{"compound": "dimer-reconstructed Si(100)-(2×1) surface with each dimer atom capped by one F", "system": "etch step (*Si)2(*SiF)Si• + IF5(g) → (*Si)2(*SiF)SiF + IF4(g) (the dangling bond taking F from IF5), 1.18 nm² cell", "method": "HSE06-D3(BJ)//r²SCAN+rVV10 with a CCSD(T) cluster correction", "remark": "this method missed its lab check on barriers; semilocal DFT tends to lower or remove radicals' barriers", "overall barrier (largest rise from any state to a later one, desorption included) [eV]": 0.45}
{"compound": "non-crystalline In2O3", "system": "O atom (neighbours In at 2.09 Å (which has 5 O), In at 2.13 Å (6 O), In at 2.13 Å (5 O), In at 2.58 Å (6 O); 2.78 Å from the defect) at an O vacancy holding two H (charge 0; as two H on metals; the missing O was bonded to 4 In; nearest metals In at 2.0 Å, In at 2.2 Å, In at 2.3 Å, In at 2.6 Å and In at 3.7 Å)", "method": "r2SCAN", "remark": "such values missed their lab check; a learned potential made the glass; the sign means little, as η is near 1", "quadrupole coupling C_Q of ¹⁷O [MHz]": 3.50, "field-gradient asymmetry η": 0.94}